Simulation summary

With DFT-PBEsol, we obtain for the (100) surface of CaRhCoP2 [I-4m2] (3.9 Å film) a density of states within about 0.2 eV of the Fermi energy of 0.713 states/eV per atom and a maximum local spin moment of 0.000 μB.